DFT results

We ran r2SCAN+rVV10 on Rb6ZnCl8 in R-3 and found that its mean electron mass is 0.57 electron masses. We ran r2SCAN+U on MgFeCrO4 in P4122 and found that its field gradient Vzz (Mg) is 0.042 ×10²¹ V/m², its field gradient's asymmetry (Mg) is 0.72, its quadrupole coupling size (Mg) is 0.203 MHz, its highest NQR line (Mg) is 0.056 MHz, its field gradient Vzz (Fe) is -1.43 ×10²¹ V/m² and its field gradient's asymmetry (Fe) is 0.26.